Simulation summary

alpha-alumina [#167], Mg incorporated on the Al sublattice (Mg_Al), charge +1, spin 1, about C1 symmetry, nucleus: Al with 6 O at 1.83 to 1.99 Å, 6.31 Å from the atom with the most spin | HSE06 (remark: the isotropic part lacks core polarization) | smallest-magnitude principal value of the ²⁷Al hyperfine tensor -10.8 MHz | intermediate-magnitude principal value of the ²⁷Al hyperfine tensor -11.8 MHz | largest-magnitude principal value of the ²⁷Al hyperfine tensor -12.3 MHz
aluminum nitride, P incorporated on the Al sublattice (P_Al), charge -3, spin 1/2, about C1 symmetry, nucleus: Al with 4 N at 1.86 to 1.96 Å and 1 P at 2.43 Å, 2.43 Å from the atom with the most spin | HSE06 (remark: this charge is never the stable one; the isotropic part lacks core polarization) | smallest-magnitude principal value of the ²⁷Al hyperfine tensor 20.0 MHz | intermediate-magnitude principal value of the ²⁷Al hyperfine tensor 20.1 MHz | largest-magnitude principal value of the ²⁷Al hyperfine tensor 47.1 MHz